Calculations on the ligand transfer O* + PCl3 → O-PCl2* + Cl*, which hands Cl to a top Si atom (originally bonded to 4 O) on amorphous SiO2 with 1.4 free OH per nm² (1.45 nm² supercell) with r2SCAN+rVV10 (remark: one patch of a glass that a learned potential made; the site is in a strained three-membered ring; the surface is metastable, as it has a lower form) yield a length of the new Cl-Si bond in the product of 2.07 Å and a length of the new P-O bond in the product of 1.62 Å.
With r2SCAN-D4//ωB97X-D3(BJ), we obtain for an intermediate of the gas-phase reaction Hf(CH3O)(MeCp)2(CH3) + Si(NH2)4 → Hf(MeCp)2(CH3)(NH2) + Si(NH2)3(OCH3) (singlet, with both the old and the new bonds; second reactant: a molecular model of an amino group; surface modeled: silicon nitride) (remark: not checked against measurements) an enthalpy at 298 K relative to the separated reactants of -4.0 kJ/mol.
With rev-vdW-DF2, we obtain for CH2 adsorbed on the clean Ru(0001) surface (adsorbed as the whole molecule, 0.99 per square nanometre) a shortest bond from adsorbate C to surface Ru of 2.07 Å.
With r2SCAN-D4//ωB97X-D3(BJ), we obtain for the gas-phase dissociation BBr → B + Br (remark: not checked against measurements) a bond dissociation energy at 0 K of 4.44 eV.
Calculations on the etch step *MoO2Cl + *Cl → MoO2Cl2(g) (the Mo is an adatom, and takes Cl from the terrace) on Mo(110) with its terrace covered by 3.6 Cl per nm² (1.12 nm² supercell) with r2SCAN+rVV10 yield a zero-point correction to the activation barrier of -0.01 eV and a zero-point correction to the reaction energy (to the separated products) of 0.00 eV.
With rev-vdW-DF2, we obtain for Ta(NtBu)(NEt2)3 adsorbed on W(110), with half a layer of O in threefold hollows (2×1) (coverage 0.59 per nm², intact) (remark: not checked against measurements) an adsorption energy (negative if bound) of -1.27 eV.
Calculations on polar orthorhombic (Pca21) Hf0.5Zr0.5O2 with Ga on 6.25% of the cation sites and Ta on 6.25% of the cation sites (stress-free, one quasi-random Hf14Zr14Ga2Ta2O64 cell, uniform polarization reversal with oxygen crossing the cation planes, through Pbcm) with r2SCAN+rVV10 yield a volume per cation site (at the transition state) of 32.30 Å³ and a calculated band gap (at the transition state) of 4.22 eV.
With r2SCAN + transition-state theory with r2SCAN vibrations, we obtain for the point defect Si_i in diplatinum silicide (I4/mmm) (remark: this method missed its lab check on diffusion in compounds) a log10 of the defect's own diffusion coefficient in cm²/s at 300 °C (in the basal plane) of -12.4.